First-principles data

1. Al-Re compound Al6Re (Cmcm), stoichiometric compound: PBEsol + transition-state theory with r2SCAN vibrations (remark: the same calculation in r2SCAN missed its lab check on diffusion in compounds; a lower path may exist) Ea(Df.u., ∥ a, 300 °C) for net transport of whole formula units, non-tracer 3.80 eV, lg(D∥a/(cm²/s)) for net, non-tracer transport of complete formula units, T = 100 °C -49.3, lg(D∥a/(cm²/s)) for net, non-tracer transport of complete formula units, T = 300 °C -31.4, lg(D∥a/(cm²/s)) for net, non-tracer transport of complete formula units, T = 400 °C -26.4